DFT results

When an O atom (bonded to 2 Ga and 2 Zn; 3.34 Å from the defect) at an O vacancy (charge +2; the missing O was bonded to 2 Ga and 1 Zn; nearest metals Ga at 1.8 Å, Ga at 2.0 Å, Zn at 2.3 Å, Zn at 3.0 Å and Zn at 3.7 Å) in amorphous InGaZnO4 of low density (5.24 g/cm³) is calculated with LAK on r2SCAN geometries (remark: such values missed their lab check; a learned potential made the glass; includes a lasting rearrangement of the glass), the ¹⁷O C_Q is 3.59 MHz.